CsMnInCl6 (cesium manganese indium chloride) (space group P312); HSE06 hybrid DFT; computed minimum direct energy gap 4.33 eV
Cs4OAt2 (space group I4/mmm); HSE06 hybrid DFT; computed minimum direct energy gap 1.74 eV; computed SOC-corrected band gap 1.71 eV; computed minimum vertical band gap in the presence of SOC 1.71 eV
Cs2Rb2BeSb2 (cesium rubidium beryllium antimonide) (space group R-3m); HSE06 hybrid DFT; computed minimum direct energy gap 1.93 eV; computed SOC-corrected band gap 1.76 eV; computed minimum vertical band gap in the presence of SOC 1.76 eV
Ti2Ir2BiSb (titanium iridium bismuth antimonide) (space group Pm); HSE06 hybrid DFT; computed minimum direct energy gap 1.65 eV; computed SOC-corrected band gap 1.47 eV; computed minimum vertical band gap in the presence of SOC 1.54 eV